First-principles data

film of Os3Hf on Al2O3 by r2SCAN with HSE06 band edges (remark: a learned potential made the glass; doubtful) → Schottky barrier Φp 4.36 eV
monoclinic Cd2Ge2As3N [C2, monoclinic] by r2SCAN meta-GGA → shear modulus of elasticity 33 GPa, modulus of elasticity 86 GPa
CaZnF4(001) on GeSe(001) by r2SCAN+rVV10 with HSE06 band edges → valence-band edge of CaZnF4 above that of GeSe -5.52 eV, conduction-band edge of CaZnF4 above that of GeSe 0.967 eV
Ta3N5(001) with a Pt(100) overlayer, coincidence cell 3 by r2SCAN+rVV10 → minimum distance across the interface d_min 2.01 angstrom, interface dipole barrier 1.80 eV
B6P(10-11) with a RbPrSe2(10-14) overlayer by r2SCAN+rVV10 → minimum distance across the interface d_min 2.05 angstrom, interface dipole barrier -2.42 eV
interface of Ga0.8125Al0.1875N with Al0.9375In0.0625N, strained to In0.125Al0.875N (0001) by HSE06+SOC (remark: this method failed a lab check: barrier for holes) → valence-band edge of Ga0.8125Al0.1875N above that of Al0.9375In0.0625N 0.501 eV
Fddd RuAl2(111) on P63/mmc MoSe2(0001) by r2SCAN+rVV10 → work of separation per unit area 0.711 J/m², minimum distance across the interface d_min 2.49 angstrom, interface dipole barrier -0.145 eV
interface of GaSb with In0.8125Ga0.1875As0.8125Sb0.1875, strained to GaSb (001) by HSE06+SOC → conduction-band edge of In0.8125Ga0.1875As0.8125Sb0.1875 above that of GaSb -0.846 eV, valence-band edge of GaSb above that of In0.8125Ga0.1875As0.8125Sb0.1875 0.404 eV, calculated energy gap of GaSb 0.589 eV, calculated energy gap of In0.8125Ga0.1875As0.8125Sb0.1875 0.148 eV